DFT results

| compound | symmetry | system | method | result |
|---|---|---|---|---|
| L12 Fe3Ga | Pm-3m | Hg substituting for Ga, 1 in 8 | DFT (PBEsol) | density of states within about 0.4 eV of the Fermi level 0.707 states/eV per atom; spin polarisation near the Fermi level -17.76 %; net spin moment of the cell 55.5 μB; largest spin moment on one atom 2.391 μB |
| trigonal Hf3Zr2TaN6 | P3m1 | - | v2-sregTM | density of states within about 0.4 eV of the Fermi level 0.281 states/eV per atom |
| cubic V3Ir | Fm-3m | - | r2SCAN+SOC | density of states within about 0.4 eV of the Fermi level 0.699 states/eV per atom |
| orthorhombic La3Al2Ga2 | Immm | - | DFT (r2SCAN) | density of states within about 0.4 eV of the Fermi level 0.786 states/eV per atom; shear modulus (Hill average) 31.41 GPa; Young's modulus (Hill average) 78.58 GPa; energy of mixing from La3Ga4 and La3Al4 in the Immm structure 1.119 meV/atom; Poisson's ratio (Hill average) 0.251; longitudinal speed of sound in a polycrystal 4.218 km/s |